Q: What does DFT-r2SCAN give for a near-interfacial germanium vacancy in a SiO2/Si0.75Ge0.25 heterostructure ((001) orientation, Si0.75Ge0.25 strained to match Si) (4.7 Å into the Si0.75Ge0.25 from interface 2, at a site bonded to 1 Ge + 3 Si) (remark: one site in one model; a nearby site is lower; a lower state of another sort isn't counted; the defect moves or rebonds away from this site; not converged with the cell's size; the same calculation in HSE06 missed its lab check)?
A: The Et − Ev (0/-1), Si0.75Ge0.25 is 0.08 eV.